First-principles data

aqueous reaction H2O + H12Si6 (SMILES [SiH2]1[SiH2][SiH2][SiH2][SiH2][SiH2]1) → SiH2(OH)(SiH2SiH2SiH2SiH2SiH3), in pure water, 1 M undissociated molecules, continuum solvation only by PBE0-D3(BJ)/SMD//B3LYP-D4 (remark: checked against only a few measurements) => Gibbs energy of reaction at 25 °C -21.3 kJ/mol
one H2O inserted into the amorphous InGaZnO4 network as either an intact molecule or a pair of hydroxyls, at a site beside a void where it rests at charge 0 as two hydroxyls, with O bonded to Zn at 2.09 Å, In at 2.16 Å, In at 2.56 Å, and O bonded to In at 2.16 Å, In at 2.18 Å by DFT-r2SCAN (remark: a learned potential made the glass; not checked against measurements, and a related check on crystals missed; one site in one model) => energy as two hydroxyls less that as the whole molecule -0.25 eV
cubic molybdenum (Mo) (space group Im-3m), interstitial C at the ⟨100⟩ edge dislocation, Burgers vector b = ⟨100⟩, ξ = ⟨011⟩, glide on (011), linear defect density of 1 per 8.9 Å by DFT-PBEsol => distance from C to its nearest atom (in the bulk) 1.95 Å, Löwdin charge of C (in the bulk) -0.70 e
neutral complex [Cu(C3H6NO2)(H2O)] in water, T-shaped, singlet, ligand bound by 1 amine N and 1 carboxyl O; ligand, in any protonation state: β-alaninate by ωB97M-V/SMD//B3LYP-D4 with no outer waters => intrinsic atomic orbital charge on Cu 0.71 e, intrinsic atomic orbital charge on the β-alaninate ligand -0.81 e, intrinsic atomic orbital charge on the water ligand 0.10 e, intrinsic atomic orbital charge on the most positive H 0.440 e
amorphous gallium zinc oxide with an atomic Ga:Zn ratio of 1:2, O atom (bonded to 3 Zn; to 4 Zn without the defect; 3.41 Å from the defect) at an O vacancy (charge +2; the missing O was bonded to 1 Ga and 3 Zn; nearest metals Ga at 2.1 Å, Zn at 2.2 Å, Zn at 2.4 Å, Zn at 3.1 Å and Zn at 3.1 Å) by LAK on r2SCAN geometries (remark: such values missed their lab check; a learned potential made the glass; the sign means little, as η is near 1) => quadrupole coupling C_Q of ¹⁷O -3.53 MHz
C6H6 adlayer on the Si-terminated TiSi(210) surface (b < c < a), surface cell area 1.95 nm² by rev-vdW-DF2 => work function (4.1 per nm²) 3.52 eV, mean Bader charge per adsorbate (4.1 per nm²) -0.06 e
bimolecular oxidative-addition reaction between Pt(CH3)2(g) and H2O(g) producing PtH(CH3)2(OH)(g) by ωB97X-D3(BJ) => activation entropy at 298 K and 1 bar (from separated reactants, singlet path) -140.8 J/(mol K), zero-point contribution to the activation enthalpy (from separated reactants, singlet path) -1.4 kJ/mol
bulk α-PbO2-type (Pbcn) TiO2 by r2SCAN+rVV10 (remark: not checked against measurements; these methods wrongly put other TiO2 phases below rutile) => energy relative to the bulk rutile (P42/mnm) phase -26.6 meV per cation
gaseous tetrakis(dimethylamino)silane (Si(NMe2)4), Si atom (bonded to 4 N), isolated molecule by RPBE ΔSCF on r2SCAN+rVV10 geometries => core-level Si 2p3/2 binding energy (from the vacuum level, calibrated to one measured line) 106.00 eV, core-level Si 2p3/2 binding-energy shift (relative to Si bonded to 4 H in gaseous SiH4) -1.10 eV
gas-phase reaction Al(iBu)3 + HF → Al(iBu)2F + isobutane by PBE0-D3(BJ) => magnitude of the transition state's imaginary frequency 312 cm-1, F-H distance in the transition state (breaking bond) 1.016 Å, Al-C distance in the transition state (breaking bond) 2.063 Å, C-H distance in the transition state (forming bond) 1.684 Å, Al-F distance in the transition state (forming bond) 2.025 Å
hydroxyl-covered α-Al2O3(0001) surface bearing 15.3 bridging OH groups nm⁻², reaction (O)2AlMe* + H2O → (O)2Al(OH)* + CH4 (co-reactant's ligand exchange; following O-H* + AlMe3 → O-AlMe2* + CH4 and then O-H* + O-AlMe2* → (O)2AlMe* + CH4; the grafted Al is bonded to one Al, two O and one OH of the surface), 1.37 nm² surface cell by transition-state theory on ωB97M-V//r2SCAN+rVV10 (remark: r2SCAN+rVV10 missed its lab check on barriers; a higher saddle may lie on the way) => log10 of the rate constant of crossing the barrier in s⁻¹ (from the adsorbed state, 300 °C) 1.3, log10 of the rate constant of crossing the barrier in s⁻¹ (from the adsorbed state, 400 °C) 2.8
cubic gold (Au) (space group Fm-3m), substitutional Ir by RPBE + defect scattering theory (remark: spin-orbit coupling would change it) => residual resistivity in the dilute limit 4.06 μΩ cm per at.%
hexagonal tantalum(III) nitride (TaN) (space group P-6m2), N-site Al, element-rich limits at μi = μi(pure element) or where a vacancy formation energy reaches zero, other compounds neglected by DFT-r2SCAN (remark: not checked against measurements; may not be converged with the cell's size) => solution energy (Ta-rich, Al from bulk Al) 7.26 eV, solution energy (N-rich, Al from bulk Al) 9.92 eV
interstitially incorporated H2 molecule in amorphous gallium-zinc oxide (Ga:Zn molar ratio of 5:1), averaged over sites bordering voids by DFT-HSE06 (remark: a learned potential made the glass; not checked against measurements) => lowest single-hop barrier (charge 0, from H2 to one H on metal and a hydroxyl) 0.87 eV, lowest single-hop barrier (charge 0, H2 moves to another place) 0.89 eV
cluster of 5 Rh atoms on freestanding single-layer MoS2 with one S vacancy per 16 top-layer S sites, most favorable lying-down configuration by r2SCAN+rVV10 => shortest Rh-Rh distance within the cluster 2.46 Å, shortest distance to a surface S atom 2.15 Å, net Bader charge on the cluster 0.41 e, net Hirshfeld spin moment on the cluster 2.2 μB, adhesion energy against the free cluster frozen in this shape (positive if bound) 10.44 eV
free pair of neutral lithium and sodium atoms, zero of energy at infinitely separated atoms, lowest electronic state obtained by scalar-relativistic ωB97M-V (remark: not checked against measurements) => interaction energy (0.05 Å apart) 6910.2 eV, interaction energy (0.07 Å apart) 4445.4 eV, interaction energy (0.1 Å apart) 2685.1 eV, interaction energy (0.125 Å apart) 1902.5 eV, interaction energy (0.15 Å apart) 1403.8 eV, interaction energy (0.2 Å apart) 829.9 eV